Task: estimate the B3LYP-D4/C-PCM result for the first transition state of Si-O bond scission in SiF₃-OSiH₃ (cluster model of SiO₂) by acid hydrolysis with H₃O⁺ in water (2 further explicit waters, etchant at 1 mol/L, associative path; at this point: Si-O forms) (remark: the vibrations don't confirm a saddle).
Answer: d(Si–O) for the bond to the leaving group 1.589 Å, incipient Si–O bond length 2.380 Å and ∠(forming bond, bond to LG) 82 degrees

Q: What does B3LYP-D4/C-PCM give for the first transition state in the aqueous cleavage of the Si-O bond of SiH(GeH3)2-OH (a cluster model of SiGe) by HF (3 further explicit waters, etchant at 1 mol/L, associative path; at this point: Si-F forms and 2 H transfers)?
A: The d(Si–O) for the bond to the leaving group is 1.777 Å, the magnitude of the unstable-mode frequency is 544 1/cm, the incipient Si–F bond length is 2.000 Å and the ∠(forming bond, bond to LG) is 171 degrees.

Q: What does B3LYP-D4/C-PCM give for the third transition state in the aqueous cleavage of the Si-O bond of SiF3-OZr(OH)3 (a cluster model of a silicate of Zr) by acid hydrolysis with H3O⁺ (3 further explicit waters, etchant at 1 mol/L, associative path; at this point: Si-O breaks)?
A: The d(Si–O) for the bond to the leaving group is 2.496 Å and the magnitude of the unstable-mode frequency is 94 1/cm.

Task: estimate the B3LYP-D4/C-PCM result for the second intermediate in the aqueous cleavage of the Si-O bond of Si(NH2)3-OSiH3 (a cluster model of silicon oxynitride) by HF with HCl (3 further explicit waters, etchant at 1 mol/L, its parts already together, associative path; at this point: adduct).
Answer: d(Si–O) for the bond to the leaving group 1.713 Å, Si–F distance to the incoming group 1.712 Å and angle of the new bond relative to the bond to the leaving group 93 degrees

Task: estimate the B3LYP-D4/C-PCM result for the second transition state in the aqueous cleavage of the Si-O bond of Si(NH2)2(OH)-OSiH3 (a cluster model of silicon oxynitride) by H2F3⁻ (3 further explicit waters, etchant at 1 mol/L, associative path; at this point: H transfer).
Answer: d(Si–O) for the bond to the leaving group 1.656 Å and magnitude of the unstable-mode frequency 969 1/cm

Task: estimate the B3LYP-D4/C-PCM result for the first transition state in the aqueous cleavage of the Si-O bond of Si(OH)2-O in the ring Si(OH)2O(SiH2O)3 (a cluster model of SiO2) by HO2⁻ (keeping its O-O bond) (3 further explicit waters, etchant at 1 mol/L, associative path; at this point: Si-O forms).
Answer: d(Si–O) for the bond to the leaving group 1.682 Å, magnitude of the unstable-mode frequency 127 1/cm, incipient Si–O bond length 2.328 Å and ∠(forming bond, bond to LG) 177 degrees

Task: estimate the B3LYP-D4/C-PCM result for the intermediate of the Si(OSiH₃)F₂-OSiH₃ + H₃PO₄ reaction (SiO₂ cluster model, Si–O cleavage, in water) (no further explicit waters, etchant at 1 mol/L, associative path; at this point: adduct).
Answer: d(Si–O) for the bond to the leaving group 1.666 Å

Task: estimate the B3LYP-D4/C-PCM result for the fourth transition state in the aqueous cleavage of the Si-O bond of Si(OSi(OH)3)F2-OSi(OH)3 (a cluster model of SiO2) by water (helped by H3PO4) (3 further explicit waters, etchant at 1 mol/L, associative path; at this point: Si-O breaks).
Answer: d(Si–O) for the bond to the leaving group 2.239 Å and magnitude of the unstable-mode frequency 144 1/cm

Q: What does B3LYP-D4/C-PCM give for the fourth transition state in the aqueous cleavage of the Si-O bond of Si(OH)3-OB(OH)3⁻ (a cluster model of borosilicate glass) by HF with HCl (3 further explicit waters, etchant at 1 mol/L, its parts already together, associative path; at this point: H transfer)?
A: The d(Si–O) for the bond to the leaving group is 1.848 Å and the magnitude of the unstable-mode frequency is 339 1/cm.

Q: What does B3LYP-D4/C-PCM give for the fifth transition state in the aqueous cleavage of the Si-O bond of SiF3-OAl(OH)3⁻ (a cluster model of a silicate of Al) by water (helped by H3PO4) (3 further explicit waters, etchant at 1 mol/L, associative path; at this point: Si-O breaks) (remark: the vibrations don't confirm a saddle)?
A: The d(Si–O) for the bond to the leaving group is 3.258 Å and the magnitude of the unstable-mode frequency is 30 1/cm.

Q: What does B3LYP-D4/C-PCM give for the intermediate in the aqueous cleavage of the Si-O bond of Si(OH)3-OSi(OH)3 (a cluster model of SiO2) by H3PO4 (6 further explicit waters, etchant at 1 mol/L, associative path; at this point: adduct)?
A: The d(Si–O) for the bond to the leaving group is 1.662 Å.

Task: estimate the B3LYP-D4/C-PCM result for the first transition state in the aqueous cleavage of the Si-O bond of Si(OSiH3)3-OSiH3 (a cluster model of SiO2) by OH⁻ with N(CH3)4⁺ (3 further explicit waters, etchant at 1 mol/L, its parts already together, associative path; at this point: Si-O forms).
Answer: d(Si–O) for the bond to the leaving group 1.630 Å, magnitude of the unstable-mode frequency 158 1/cm, incipient Si–O bond length 2.431 Å and ∠(forming bond, bond to LG) 82 degrees

Task: estimate the B3LYP-D4/C-PCM result for the second transition state (TS2) on the pathway in which OH⁻ attacks Si(OSiH₃)(OH)₂-OSiH₃ (a cluster representing SiO₂) in water and breaks its Si–O bond (4 further explicit waters, etchant at 1 mol/L, associative path; at this point: Si-O breaks).
Answer: d(Si–O) for the bond to the leaving group 2.275 Å and magnitude of the unstable-mode frequency 171 1/cm

Q: What does B3LYP-D4/C-PCM give for the first intermediate of Si-O bond rupture by H2O in Si(OSiH₃)₂(OH)-OH (cluster representation of SiO₂) in aqueous solution (3 further explicit waters, in pure water, associative path; at this point: adduct)?
A: The d(Si–O) for the bond to the leaving group is 1.681 Å.